Simulation summary

| Crystal | Space group | Case | Method | Result |
|---|---|---|---|---|
| PdPtTe2SeS | Pm, no. 6 | 1/1 superlattice | optB88-vdW | electronic DOS in a window of about ±0.4 eV centered on the Fermi energy 0.360 states/eV per atom |
| VCo3 | I4/mmm | - | PW91 | electronic DOS in a window of about ±0.4 eV centered on the Fermi energy 1.181 states/eV per atom; electron spin polarization in an energy window around E_F -19.75 %; largest local magnetic moment (spin contribution) 0.957 μB |